Calculated properties

formula, symmetry, system, functional, remark, result
otherwise unpassivated InSb(110) surface, -, "reaction H* → H(g) (desorption of a radical) at a surface In atom, with a bare neighbouring Sb atom, 1.80 nm² surface cell", RPBE//r2SCAN+rVV10, not checked against measurements, ΔE_des 1.37 eV
gaseous Pt(CO)2(py), -, name: dicarbonyl(pyridine)platinum, r2SCAN-D4//ωB97X-D3(BJ), not checked against measurements, adiabatic ionisation energy 7.12 eV; vertical first electron affinity 0.57 eV; adiabatic electron affinity (optimised anion fragmented but still loosely held together) 0.81 eV; anion vertical detachment energy (anion consists of loosely bound fragments) 1.58 eV
gaseous SnF3Br, -, name: bromotrifluorotin, binary-encounter-Bethe (BEB) theory on G0W0 levels//ωB97X-D3(BJ), not checked against measurements, total cross section for ionization by electron impact at 200 eV 8.38 Å²; total cross section for ionization by electron impact at 500 eV 5.23 Å²; total cross section for ionization by electron impact at 1000 eV 3.25 Å²
zinc-blende GaAs, F-43m, "Ga on As's site next to Ga on As's site, charge +1, spin 1/2, about Cs symmetry, nucleus: Ga with 4 As at 2.44 to 2.45 Å, 5.72 Å from the atom with the most spin, mean of 2 alike", r2SCAN on HSE06 geometries, the ground state is unsure; the isotropic part lacks core polarization; in a test radical the isotropic part was over 25% off the all-electron value, "isotropic hyperfine parameter a(⁶⁹Ga) 26.4 MHz; b(⁶⁹Ga) (axial hf term, A∥ = a + 2b) 7.54 MHz"
Zn on Si's site near the interface of amorphous SiO2 on amorphous InGaZnO4 (model 2), -, "interface 2, depth 1.9 Å into a-SiO2, 4 oxygen neighbors", HSE06, one site in one model; shallow levels aren't counted; includes a wider rearrangement of the stack, energetically favored charge state with the Fermi level at the top of the valence band of amorphous InGaZnO4 0.00 e; charge state of lowest formation energy at the conduction band minimum of amorphous InGaZnO4 -2 e
hexagonal La2O3, P-3m1, interstitial Pd, r2SCAN with HSE06 band edges, a lower state may be missing; less sure for a partly filled d or f shell; r2SCAN misplaces the host's 4f levels; the host's gap may be too narrow, (0/-2) thermodynamic transition level above the valence band edge 4.10 eV; (0/-2) thermodynamic transition level below the conduction band edge 1.18 eV
HfO2, Pca21, "C on O's site, on the O site with 4 Hf neighbours at a mean 2.18 Å, net spin 0 μB at charge +6 and 1 μB at charge +5, in a metastable form at charge +5", DD-r2SCAN, it has rearranged away from the named sites; one charge is never the lowest (negative U); an unsure charge correction; a lower structure may be missing; such values missed their lab check, "spectral width of the emission at T = 0 K (e⁻ capture, initial q = +6) 0.46 eV; photoluminescence linewidth at 0 K for recombination of a valence-band hole with the defect in charge state +5 0.55 eV"
the reaction OC(O)CCO* → CC(O)O* + CO* on Ir(100), -, -, harmonic transition-state theory on rev-vdW-DF2, this method missed its lab check on barriers, log10 of the rate constant of the forward reaction in s⁻¹ at 200 °C 9.1; log10 of the rate constant of the forward reaction in s⁻¹ at 300 °C 9.8; log10 of the rate constant of the forward reaction in s⁻¹ at 400 °C 10.2; base-10 logarithm of the per-site reverse rate constant in s⁻¹ at 300 °C and unit coverages 0.5
an extra Ni atom in amorphous SiO2 with one OH group to six Si, -, mean over cells' lowest sites, r2SCAN, not checked against measurements; the glass is a bond-switching model, (+2/+1) thermodynamic transition level above the valence band edge 1.91 eV; (+1/0) thermodynamic transition level above the valence band edge 3.36 eV; acceptor ionization energy (0/-1) 4.98 eV
HfSiO4 (hafnium orthosilicate), "I41/amd, no. 141", P at the O position, r2SCAN with HSE06 band edges, an unsure finite-size correction; the host's gap may be too narrow; this method missed its lab check, (+7/+5) thermodynamic transition level above the valence band edge 1.26 eV; (+7/+5) thermodynamic transition level below the conduction band edge 5.98 eV
Y atom inserted into amorphous TaC, -, "seeded in the largest open-volume sites and relaxed, site-averaged", RPBE on r2SCAN geometries, the same calculation in r2SCAN missed its lab check; a learned potential made the glass; the glass settled further at some sites; other atoms move most in some hops; single hops understate the barrier to diffusion, activation energy of the lowest-barrier elementary jump 2.42 eV
amorphous InGaZnO4 bearing 6.9 OH groups per square nanometer, -, "N atom (in C4H13HfN2O; bonded to 2 C and Hf, and to Ga of the surface) of the adsorbed product of the step O-Hf(NMe2)3* + H2O → O-Hf(NMe2)2(OH)* + HNMe2 (earlier: Hf(NMe2)4 binds at O-H and loses NMe2 as HNMe2), adsorbate coverage of 0.86 per nm²", PBEsol ΔSCF on r2SCAN+rVV10 geometries, "not checked against measurements; one small patch, and a learned potential made the glass; the surface is metastable, as it has a lower form; the product may have lower forms", core-level shift (CLS) of N 1s referenced to the N atom with 2 C and one Hf as nearest neighbors in an isolated Hf(NMe2)4 molecule 0.59 eV